According to BEEF-vdW on rescaled rev-vdW-DF2 geometries, inward diffusion of O at the TiN(100) surface (weakest-bound atom of a 5.6 atoms/nm² O adlayer (4 per supercell), from its preferred adsorption site to its preferred subsurface site in the top 2.15 Å, others still adsorbed) (remark: not checked against measurements; metastable, as a structure with a displaced host atom lies lower; a lower route may have been missed) has an overall ΔE‡ (no ZPE correction) of 2.75 eV.

At the LC-ωPBE-D3(BJ)/SMD//B3LYP-D4 level, HF-induced Ge–N bond rupture in the oxidized germanium nitride surface model GeF₃-NHGe(OH)₃ under aqueous conditions (3 extra explicit H2O, [etchant] = 1 M, associative pathway) (remark: this method missed its lab check; the change with temperature is unreliable) shows a log10 of the Eyring rate constant per bond (s⁻¹) at 80 °C and 1 M etchant of 4.5.

At the DFT (r2SCAN) level, an added Al atom in cubic NiSi₂ (nickel silicide) (Fm-3m, cubic) (kick-out configuration on an Si site) shows a Bader charge on Al of 2.19 e, a magnetic moment on the Al atom of 0 Bohr magnetons, an Ω_rel of 19.0 Å3, a minimum Al-Ni distance of 2.37 Å and a minimum Al-Si distance of 2.57 Å.

According to LAK with a full core hole on r2SCAN geometries, an O atom (neighbours Ga at 1.93 Å (which has 4 O), Zn at 1.95 Å (4 O), Zn at 2.00 Å (4 O), Zn at 2.11 Å (5 O); 1.43 Å from the defect) at an O vacancy (charge +2; the missing O was bonded to 1 Ga and 3 Zn; nearest metals Ga at 1.8 Å, Zn at 2.2 Å, Zn at 2.3 Å, Zn at 2.3 Å and Zn at 3.1 Å) in a-GaZnO (Ga:Zn = 1:2) (remark: such values missed their lab check; a learned potential made the glass) has an O K-edge absorption onset shift relative to the same atom without the defect of 0.20 eV and a ΔE_centroid (O K-edge XAS, relative to the same atom without the defect) of -0.24 eV.

According to harmonic transition-state theory on r2SCAN+rVV10//rev-vdW-DF2, HfNI* dissociation to HfI* and N* on HfN(100) with mixed Hf/N termination (remark: the same calculation in rev-vdW-DF2 missed its lab check on barriers) has a log10 of the forward rate constant in s⁻¹ at 200 °C of -26.3, a log10 of the forward rate constant in s⁻¹ at 300 °C of -19.6, a log10 of the forward rate constant in s⁻¹ at 400 °C of -14.9 and a log10 of the reverse rate coefficient in s⁻¹ per surface site at 300 °C, for unit coverages of the reacting species of 4.7.

At the RPBE//r2SCAN+rVV10 level, the reaction O(surface) + 2 HBr(g) → 2 Br(surface) + H2O(g) on initially clean wurtzite ZnO (10-10) with 1.5 O per nm² replaced by Br at 2 Br per O (A = 1.34 nm² per surface cell) (remark: not checked against measurements; a rebuilt layer, which a real surface needn't reach) shows a mean reaction energy between zero coverage and this coverage of -2.28 eV and a ΔE_r averaged over the coverage interval starting at 0.7 nm⁻² and ending at this coverage of -2.47 eV.

At the ωB97M-V//ωB97X-D3(BJ) level, the gas-phase ion-pair formation e⁻ + SiCl3(hfac) → SiCl2(hfac)⁺ + Cl⁻ + e⁻ (hfac: hexafluoroacetylacetonato) (remark: not checked against measurements) shows a thermochemical threshold at 0 K of 6.54 eV.

At the r2SCAN-D4/SMD//B3LYP-D4 with no outer waters level, the aqueous conversion of [CrF3(H2O)2]⁻ (square pyramidal, quintet) to [CrF3(H2O)]⁻ (square planar, quintet) (balanced with H2O(l)) (remark: not checked against measurements) shows a standard free energy change ΔG° at 25 °C of -7.0 kJ mol⁻¹.

According to LAK on r2SCAN geometries, a Zn atom (bonded to 4 O at 1.97 to 2.02 Å) in amorphous InGaZnO_x (In/Ga/Zn molar ratio 4/1/1) (quenched structure 5, no defects) (remark: such values missed their lab check; a learned potential made the glass) has a ⁶⁷Zn C_Q of 9.0 MHz.

According to r2SCAN-D4/SMD//B3LYP-D4, aqueous-phase oxidative attack of H₂O₂ on the Ge–Ge bond of a Ge(OH)F₂-GeH₃ cluster representing germanium (3 further explicit waters, etchant at 1 mol/L, a second alternative to the lowest path found, multistep oxidation) (remark: this method missed its lab check; ωB97M-V's barriers for Ge and SiGe are far above those from measured etch rates) has a Gibbs free energy of activation ΔG‡ at 25 °C for the greatest climb from the reactants or any previously reached minimum of 62.9 kJ mol⁻¹.

According to HSE06+D3(BJ), (V_O + H) near the interface of monolayer WS₂ with an overlying amorphous HfO₂ film (a-HfO₂ side of interface 1, d = 1.1 Å) (remark: one site in one model; the defect moves or rebonds away from this site; a lower structure may be missing; not checked against measurements) has a binding energy (positive if bound) relative to a free H atom, Fermi level at the CBM of monolayer WS₂ of 2.40 eV.

At the DFT (r2SCAN) level, Zn diffusion by exchange with a vacancy in trigonal Ta₂N (tantalum nitride) (P-31m, trigonal) (occupying the Ta lattice site, associated with a missing Ta atom) (remark: not checked against measurements; activation energies built on it missed their lab check) shows an E_m in the (001) plane of 3.58 eV, an E_m (3D), upper bound of 3.87 eV and a highest saddle-point energy for solute jumps, relative to the most stable solute–vacancy pair of 0.41 eV.

According to DFT-PBEsol, N solute atom at a CSL interface of Cu(111) and Mo(110) (areal solute density 1/1.11 nm⁻², commensurate 10:8 surface cells, θ = 5.3°, ε(Mo) = 0.3%, -1.7%) (remark: not checked against measurements; an idealized interface, with no sites tried inside the Mo) has an impurity segregation energy at the preferred site with respect to an interstitial position in bulk Cu (negative = exothermic) of -2.38 eV.

According to r2SCAN+rVV10, layered hexagonal AlN doped with 4.17 cat% Nd, held flat (fully relaxed, single Al₄₆Nd₂N₄₈ SQS) (remark: not checked against measurements) has an energy relative to the wurtzite phase of 253.0 meV per formula unit.

According to hybrid DFT (HSE06), an O vacancy with added 2 H near the interface of amorphous HfO2 on amorphous SiO2 (model 2) (1.0 Å into the amorphous HfO2 from interface 1) (remark: one site in one model; a lower structure may be missing; the passivant doesn't stay bonded at the defect; a nearby site is lower; a lower state of another sort isn't counted; not checked against measurements) has an energy change on passivation, atoms exchanged with H₂ molecules, Fermi level at midgap of amorphous HfO₂ (negative if exothermic) of -0.41 eV.

According to harmonic transition-state theory on optB88-vdW//rev-vdW-DF2, the reaction CH3CCHC* → CH2CCHC* + H* on Ir(100) (remark: the same calculation in rev-vdW-DF2 missed its lab check on barriers) has a log10 of the forward rate constant in s⁻¹ at 200 °C of 5.2, a log10 of the forward rate constant in s⁻¹ at 300 °C of 6.5, a log10 of the forward rate constant in s⁻¹ at 400 °C of 7.5 and a log10 of the reverse rate coefficient in s⁻¹ per surface site at 300 °C, for unit coverages of the reacting species of 5.4.

At the HSE06-D3(BJ)//r2SCAN+rVV10 level, the reaction O-H* + SiH2Cl2 → O-SiH2Cl* + HCl (first ligand exchange) on chlorinated α-Al₂O₃(0001) with 5.1 terminal Cl and 5.1 bridging OH per nm² (lateral cell size 1.37 nm²) shows a theoretical thin-slab band gap with surface states for the starting surface of 6.88 eV, a vacuum-aligned highest occupied eigenvalue of the initial slab of -9.46 eV, a vacuum-aligned lowest empty level of the slab before the surface reaction of -2.58 eV, a theoretical post-reaction bandgap of the thin slab with surface states included and any volatile product desorbed of 6.32 eV, a slab HOMO energy vs. vacuum after reaction (any gas-phase product removed) of -8.90 eV and a slab ε_LUMO referenced to the vacuum level (after the step, any evolved gas removed) of -2.58 eV.

According to harmonic transition-state theory on r2SCAN+rVV10//rev-vdW-DF2, the surface reaction CO(ad) → C(ad) + O(ad) on Mo(110) with coadsorbed fluorine at 10.7 atoms/nm² (lateral cell area: 1.12 nm²) (remark: the same calculation in rev-vdW-DF2 missed its lab check on clean surfaces' barriers; the layer has a lower arrangement that the search missed) has a log10 of the reverse rate coefficient in s⁻¹ per surface site at 300 °C, for unit coverages of the reacting species of -13.9.

At the r2SCAN on HSE06 geometries level, Si on N's site next to Si on N's site in beta-Si3N4 (P63/m) (charge -1, spin 1/2, on the N site with 3 Si at a mean 1.73 Å and the N site with 3 Si at a mean 1.73 Å, about C1 symmetry, nucleus: Si with 4 N at 1.73 to 1.74 Å, 5.29 Å from the atom with the most spin) (remark: this charge is never the stable one) shows an atomic spin population (Voronoi partitioning) of 0.011 electrons.

According to HISS, the Si_Hf-Va_O complex in monoclinic HfO₂ (P2₁/c, monoclinic) (O site, CN = 3 (Hf), d_avg = 2.08 Å, M = 1 μB (q = +1), 0 μB (q = 0), metastable at q = +1) (remark: one charge is never the lowest (negative U); such values missed their lab check) has an energy released on relaxing charge state +1 from the equilibrium geometry of charge state 0 to its own of 1.61 eV, a Huang–Rhys factor on the q = +1 potential energy surface, starting from the q = 0 structure of 49, a ħΩ (charge +1, +1/0 configuration coordinate) of 29 meV, an energy released on relaxing charge state 0 from the equilibrium geometry of charge state +1 to its own of 1.63 eV, a Huang–Rhys factor on the q = 0 potential energy surface, starting from the q = +1 structure of 42 and a ħΩ (charge 0, +1/0 configuration coordinate) of 35 meV.

At the optB88-vdW on rev-vdW-DF2 geometries level, an ordered monolayer of C6H6O (R-OH → RO* + ½ H2, R = phenyl) on bare Ru(0001) surface (packing density 3.17 molecules/nm², 1 per supercell) (remark: this kind of calculation missed its lab check; such changes were mostly too negative; noisy by about 0.05 eV; a ring has leant over, and binds through its carbons) shows a ΔΦ of -1.39 eV.

According to HISS, interstitial H in amorphous In-Sn-Zn oxide (In:Sn:Zn = 1:1:1) (mean over samples, Fermi level at the conduction band minimum, against ½H2) (remark: a learned potential made the glass; the activation energy is too high, to judge by measurements on In-Ga-Zn oxides) has a formation plus migration energy for long-range diffusion, from the lowest-energy site, charge state +1 of 0.33 eV.

According to DFT (r2SCAN), an In atom (bonded to 6 O; 3.00 Å from the defect) at an O vacancy holding one H (charge -1; as H on metal; the missing O was bonded to 1 In, 1 Ga and 1 Zn; nearest metals Zn at 1.5 Å, In at 2.1 Å, Ga at 2.5 Å, Zn at 3.3 Å and Zn at 3.4 Å) in amorphous In-Ga-Zn oxide (In:Ga:Zn = 5:1:3) (remark: not checked against measurements; a learned potential made the glass; it may ionize in a larger cell; metals trap two of the electrons, and in HSE06 such forms are almost never as stable as charge +1; without the cell's charged background, about 0.2 eV higher per unit of positive charge; with the core hole its sign may differ) has an initial-state contribution to the In 1s binding energy shift from the average over In atoms in the defect-free film of -0.23 eV and an initial-state In 1s core-level shift (CLS) from the same atom's binding energy in the pristine structure of 0.02 eV.

According to ωB97X-D3(BJ), the gas-phase protolysis TaCl3I2 + HI → TaCl2I3 + HCl has a S(products) − S(reactants) at 298 K and 1 bar of -12.8 J/(mol K) and a vibrational zero-point term in Δ_rH of 1.9 kJ mol⁻¹.